We ran rev-vdW-DF2 on Ti(CH₃)Cl₃(ads) on TiSi₂(111) (C54 phase, Si-terminated, precovered with N(CH₃)₂ at 3.7 × 10¹⁴ cm⁻²) (A = 1.36 nm²) and found that its Ti-C bond length within the adsorbate is 2.05 Å, its C-H bond length within the adsorbate is 1.10 Å and its longest Ti-Cl bond length within the adsorbate is 2.23 Å.